Computed values

- gas-phase DEA pathway of SnF$_{2}$(NH$_{2}$) with SnF$_{2}$⁻ as the ionic fragment and NH$_{2}$ as the neutral fragment: CCSD(T)//ωB97X-D3(BJ) (remark: not checked against measurements) 0 K thermochemical threshold energy -0.05 eV
- gas-phase dissociative electron attachment e⁻ + Zr(OiPr) → Zr⁻ + OiPr: CCSD(T)//ωB97X-D3(BJ) (remark: not checked against measurements; an atom's spin-orbit lowering may be too small) 0 K thermochemical threshold energy 4.75 eV
- gas-phase DI channel e⁻ + WCl$_{3}$Br$_{2}$ → 2e⁻ + WCl$_{3}$Br⁺ + Br: ωB97M-V//ωB97X-D3(BJ) (remark: not checked against measurements) 0 K thermochemical threshold energy 10.07 eV
- gas-phase ion-pair formation e⁻ + Ru(allyl)I(CO) → Ru(allyl)I⁻ + CO⁺ + e⁻: B2GP-PLYP-D3(BJ)//ωB97X-D3(BJ) (remark: not checked against measurements) 0 K thermochemical threshold energy 14.45 eV
- gas-phase dissociative ionization e⁻ + Zr(NEt2) → Zr + NEt2⁺ (rearranged) + 2 e⁻: B2GP-PLYP-D3(BJ)//ωB97X-D3(BJ) (remark: not checked against measurements; a ground state's spin is unsure; an atom's spin-orbit lowering may be too small) 0 K thermochemical threshold energy 8.57 eV
- gas-phase DI channel e⁻ + GeH$_{3}$Br → 2e⁻ + GeH$_{3}$⁺ + Br: r²SCAN-D4//ωB97X-D3(BJ) (remark: not checked against measurements) 0 K thermochemical threshold energy 11.63 eV
- gas-phase DI channel e⁻ + GeH$_{2}$Br → 2e⁻ + GeHBr⁺ + H: PBE0-D3(BJ)//ωB97X-D3(BJ) (remark: not checked against measurements) 0 K thermochemical threshold energy 11.02 eV
- gas-phase ion-pair formation e⁻ + MoO2Cl(NMe2) → MoO2Cl⁻ + NMe2⁺ + e⁻: PBE0-D3(BJ)//ωB97X-D3(BJ) (remark: not checked against measurements; a ground state's spin is unsure; the ion is taken intact, though it has a lower isomer) 0 K thermochemical threshold energy 9.82 eV
- the gas-phase dissociative ionization e⁻ + HfF → Hf + F⁺ + 2 e⁻: r²SCAN-D4//ωB97X-D3(BJ) (remark: not checked against measurements; an atom's spin-orbit lowering may be too small) 0 K thermochemical threshold energy 24.42 eV
- dissociative ionization of gaseous Bi(OH) to Bi + OH⁺ + 2 e⁻ by electron impact: CCSD(T)//ωB97X-D3(BJ) (remark: not checked against measurements) 0 K thermochemical threshold energy 15.60 eV
- gas-phase ion-pair formation e⁻ + Ir(MeCp)(C4H6) → Ir(C4H6)⁺ + MeCp⁻ + e⁻, ligand: butadiene: B2GP-PLYP-D3(BJ)//ωB97X-D3(BJ) (remark: not checked against measurements) 0 K thermochemical threshold energy 10.27 eV
- dissociation of an isolated ReOF$_{5}$ molecule into ReF$_{5}$ and O⁻ upon capture of a free electron: B2GP-PLYP-D3(BJ)//ωB97X-D3(BJ) (remark: not checked against measurements) 0 K thermochemical threshold energy 3.97 eV